Task: estimate the r²SCAN+U result for Ni$_9$O$_{14}$ (C2/m).
Answer: calculated density 5.34 g/cm3 and energy above the convex hull of competing phases 88 meV/atom